Calculated properties

crystal; space group; functional; result
SrMg₂Ga; No. 129; r²SCAN; "450 nm reflectance 70 %; 550 nm reflectance 69 %; 633 nm reflectance 67 %; 650 nm reflectance 67 %"
TaPdPt; Ama2; r²SCAN; "imaginary part of the dielectric constant due to interband transitions at 0.5 eV 2.9; imaginary part of the dielectric constant due to interband transitions at 0.75 eV 3.6; imaginary part of the dielectric constant due to interband transitions at 1 eV 12; imaginary part of the dielectric constant due to interband transitions at 1.25 eV 15; imaginary part of the dielectric constant due to interband transitions at 1.5 eV 8.4; imaginary part of the dielectric constant due to interband transitions at 2 eV 14"
MgZr₃Ti₂; No. 123; r²SCAN; "absorption cross section per unit volume of a small sphere in water from 400 to 700 nm 15 μm²/μm³; absorption cross section per unit volume of a small sphere in water from 700 to 1350 nm 3.9 μm²/μm³"
La₂NH₃; No. 12; HSE06; calculated bandgap energy 2.40 eV
Cd₂RhNpO₈; No. 65; r²SCAN; "m*h,a 1.4 m_e; effective mass of holes in the b direction 1.7 m_e; c-axis hole mass mh,c 2.2 m_e"
Cu₂Cr₃TiSe₈; No. 166; r²SCAN; K0 80 GPa
Ag₅Sn₂Te₇; No. 5; r2SCAN+rVV10; "minimum silver–tellurium bond distance d_min 2.73 Å; minimum tin–tellurium bond distance d_min 2.76 Å"
TlBiIn2I6; R3; r2SCAN+rVV10; "E_hull 82 meV per atom; cohesive energy Ec 2.38 eV atom⁻¹; crystal density 5.16 g/cm3; formation enthalpy with spin-orbit coupling -0.439 eV atom⁻¹"
TlHgPS₄; No. 11; r2SCAN+rVV10; "mean Bader charge on thallium atoms 0.69 e; mean Bader charge on mercury atoms 0.68 e; mean Bader charge on phosphorus atoms 1.58 e; mean Bader charge on sulfur atoms -0.74 e"
RbZn3F9; P6/mmm; r²SCAN; "Zn 3d contribution to N(EF) in states per eV per Zn atom 0.49; F 2p contribution to N(EF) in states per eV per F atom 0.35"
CaZnAs; No. 12; r2SCAN shifted to the HSE06 gap; "calculated absorption onset energy minus bandgap 0.64 eV; E_onset (direct absorption, α = 10/μm) 2.06 eV; absorption coefficient at 589 nm from direct transitions 12 per μm; photovoltaic efficiency limit of a 0.5 μm film from direct optical transitions 14.9 %"
Mn₃ZnCN; No. 164; r²SCAN; DOS at EF 0.32 per eV per atom